First-principles data

crystal	case	method	calculated band gap [eV]
Cu3Au-type ZnPt3	lattice parameters set to CoPt3 values	r2SCAN+rVV10	0.00